Simulation summary

Within PBEsol, a freestanding sheet of AsSe2 is found to have a theoretical largest eigenvalue gap in the neighborhood of the Fermi level of 0.799 eV and a theoretical electronic gap between occupied and empty levels of 0.799 eV.
A Re substitutional on Zr (Re(Zr)) in cubic zirconium vanadate in Pa-3 (on 1 of 4 sublattice sites) was studied in r²SCAN (remark: doubtful), where its energy of substitution equals 6.84 eV.
Within HSE06, Pd13Pt3 in Amm2 is found to have an electronic density of states near the Fermi level (within about 0.4 eV) of 1.232 states/eV per atom.
Within HSE06, a neutral Ru vacancy (3-fold site) in TaRuB in Pmma (36-atom cell) is found to have an electronic density of states near the Fermi level (within about 0.4 eV) of 0.332 states/eV per atom.
The (11-20) face of silver aluminium sulfide (AgAlS2) in R-3m (12.3 Å thick film) was studied in r²SCAN, where its average distance from each atom to its closest neighbor equals 2.335 Å, its slab thickness between the outermost nuclei equals 10.86 Å and its min. internuclear distance equals 2.266 Å.
Within r²SCAN, Ni substituting for Pt in WPt4 in C2/m (1 in 24) is found to have a unit-cell parameter a of 8.802 Å, a cell parameter along the b axis of 3.888 Å, a unit-cell parameter c of 6.233 Å, an average nearest-neighbor distance at the 12-coordinate dopant site of 2.734 Å and a lattice volume change on a per-atom basis of -0.872 %.
The (11-20) surface of Al4NP3 in R3m (9.2 Å film) was studied in PBEsol, where its average distance from each atom to its closest neighbor equals 2.155 Å, its slab thickness between the outermost nuclei equals 8.244 Å and its min. internuclear distance equals 1.808 Å.
Within HISS, the (010) face of PbCsAs in R3m (10.9 Å thick film) is found to have a theoretical minimum direct band gap of 1.108 eV.
An In substitutional on Pb (In(Pb)) in Pb3ScBa4O12 in Im-3m (on 1 of 6 sublattice sites) was studied in r²SCAN, where its unit-cell parameter a equals 8.515 Å, its average nearest-neighbor distance at the 6-coordinate dopant site equals 2.138 Å and its lattice volume change on a per-atom basis equals -0.486 %.
Sn substituting for As in Ca5As4P4 in C2/m (1 in 8) was studied in r2SCAN50 (remark: doubtful), where its theoretical largest eigenvalue gap in the neighborhood of the Fermi level equals 2.476 eV, its theoretical electronic gap between occupied and empty levels equals 2.476 eV and its total magnetization of the cell equals 1 μ_B.
Within HSE06, the (010) face of FrHPo in Amm2 (6.2 Å thick film) is found to have a surface energy per unit area of 0.14 J m-2.
Bi substituting for Sc (next to 3 Si and 3 Te) in Sc8Si3Te4Se in R-3m (1 in 16) was studied in optB88-vdW (remark: doubtful: it includes the strain energy of another functional's geometry), where its energy of substitution equals 2.77 eV.
A Pt substitutional on W (Pt(W)) in 2H-tungsten ditelluride in P6_3/mmc (on 1 of 8 sublattice sites) was studied in r2SCAN+rVV10, where its unit-cell parameter a equals 3.543 Å, its unit-cell parameter c equals 14.34 Å, its average nearest-neighbor distance at the 6-coordinate dopant site equals 2.810 Å and its lattice volume change on a per-atom basis equals 1.237 %.
The (001) face of Mo5W6Nb in Immm (20.1 Å thick film) was studied in HSE06, where its theoretical band gap equals 0.00 eV.
La3CaTe4 in P6_3/mmc was studied in HSE06, where its elastic constant C33 equals 76.46 GPa, its elastic constant C44 equals 29.77 GPa and its Poisson's ratio νH in the Hill approximation equals 0.333.
The (11-20) face of Cu3AgNi in R3m (3.9 Å thick film) was studied in r2SCAN+rVV10 (remark: doubtful), where its electronic density of states near the Fermi level (within about 0.2 eV) equals 0.528 states/eV per atom and its spin polarization near the Fermi level equals -28.65 %.
Within PBEsol+DMFT, the neutral Co vacancy (V(Co)) (site 2 of 2) in PtCo2W in I-4m2 (36-atom simulation cell) is found to have a maximum PM-phase persistent d-shell moment of 0.587 μ_B and a maximum equal-time d-shell moment of 1.537 μ_B.
Within r²SCAN, the (100) face of Ta5Ti2 in I4/mmm (8.2 Å thick film) is found to have a surface energy per unit area of 2.34 J m-2.
The (001) face of YbCsI3 in Pnma (12.5 Å thick film) was studied in HSEsol (remark: 4f levels left out), where its electron affinity (EA) equals 2.32 eV.
An Al substitutional on Hf (Al(Hf)) in hafnium disilicide (HfSi2) in C2/c (on 1 of 10 sublattice sites) was studied in PET-OMAD-S (machine-learned potential), where its energy of substitution equals 3.22 eV.
Within vdW-DF2, a neutral Sr vacancy (site 1 of 2) in Sr2CaSnTe4 in P2/m (32-atom cell) (remark: doubtful) is found to have a total magnetization of the cell of 0.308 μ_B and a maximum atom-resolved spin moment of 0.015 μ_B.
Within HSE06, a neutral Rh interstitial (Rh(i)) in RhBaO6I in P312 (27-atom host supercell, chemical potentials taken from the elemental phases) (remark: doubtful: it includes the strain energy of another functional's geometry) is found to have a ΔEf of 3.42 eV.
Within OFR2, CuCo4Ti in F-43m (remark: doubtful) is found to have an electronic density of states near the Fermi level (within about 0.4 eV) of 1.068 states/eV per atom, a spin polarization near the Fermi level of -55.54 % and a maximum atom-resolved spin moment of 1.315 μ_B.
The (11-20) surface of Ca3N2 in P-3m1 (5.8 Å film) was studied in HSE06, where its theoretical minimum direct band gap equals 1.274 eV. Experiment gives bulk Ca3N2 (α, anti-bixbyite, Ia-3) a band gap of 1.55 eV.